First-principles data

Calculations on LiGeSbF6 [P3] with r2SCAN+rVV10 yield a m* of holes parallel to the (001) plane of 12 m_0 and a hole mass parallel to the c-axis of 3.8 m_0.

With DFT (r2SCAN), we obtain for silver sulfoiodide [R3] a m* of holes parallel to the (001) plane of 1.3 m_0 and a hole mass parallel to the c-axis of 1.6 m_0.